DFT results

crystal & symmetry & case & method & remark & electron band mass [m_e] & experiment \\
\hline
AgRb2SbO4 & P21/m, No. 11 & - & vdW-DF & - & 0.45 & - \\
Al2LuLaO6 & P4/mmm, No. 123 & - & DFT (PBEsol) & - & 0.51 & - \\
PtSe2 & - & sheet, +0.5% uniaxial strain in its plane, at right angles to a shortest lattice vector & LAK & doubtful & 0.32 & - \\
Zn2MgS2Se & P3m1, No. 156 & - & vdW-DF-C09 & - & 0.16 & - \\
Te2MoO9 & P-3m1, No. 164 & at 6 GPa & DFT (PBE) & doubtful: the gap is so narrow that the bands may be inverted & 0.20 & - \\
Pt3SSe5 & - & 2D slab, on the lattice of Sn3SSe5 & DFT (PBEsol) & - & 0.34 & - \\
In2AsAlN4 & I-4, No. 82 & - & r2SCAN meta-GGA & - & 0.59 & - \\
Zn2MgO3 & Cm, No. 8 & - & r2SCAN meta-GGA & - & 0.26 & - \\
Na2H2OSe & Pm, No. 6 & - & DFT (PBE) & - & 0.34 & - \\
In3Se2S & - & sheet & r²SCAN+D3(BJ) & - & 0.22 & - \\
MoW2O9 & Cmmm, No. 65 & - & DFT (PBE) & doubtful: the gap is so narrow that the bands may be inverted & 0.23 & - \\
Li6ZnS4 & P63mc & - & r2SCAN meta-GGA & - & 0.37 & - \\
In2KCl3 & Immm, No. 71 & - & DFT-LDA & - & 0.47 & - \\
SnSi7C8 & Cm & +1% biaxial strain in the (001) plane & DFT (PBEsol) & - & 0.29 & - \\
InPS2Te2 & C2, No. 5 & -2% biaxial strain in the (001) plane & r²SCAN+D3(BJ) & - & 0.43 & - \\
InB7N8 & Cmm2 & - & rev-vdW-DF2 & - & 0.75 & - \\
ZnGaInO4 & R3m, No. 160 & - & r2SCAN meta-GGA & - & 0.22 & ZnGaInO4 (amorphous): electron mass 0.34 m_e \\
CTiO4 & F-43m, No. 216 & - & DFT (PBEsol) & - & 2.54 & - \\
Ti5SiN8 & F-43m, No. 216 & - & r2SCAN meta-GGA & - & 0.31 & - \\
Bi2Sb2S3Te3 & R3m, No. 160 & +3% biaxial strain in the (001) plane & rev-vdW-DF2 & - & 0.19 & - \\
AlSc2YN4 & Cm, No. 8 & +0.75% biaxial strain in the (100) plane & DFT (PBEsol) & doubtful: the gap is so narrow that the bands may be inverted & 0.26 & - \\
Ge2Si3 & C2/m, No. 12 & +1% biaxial strain in the (001) plane & DFT (PBEsol) & - & 0.26 & - \\
NiPSe3 & R3, No. 146 & +1.5% biaxial strain in the (0001) plane, other dimensions held & r²SCAN+rVV10 & - & 1.42 & - \\
LaY5O9 & Cm & +1.6% biaxial strain in the (001) plane & DFT (PBE) & - & 1.13 & - \\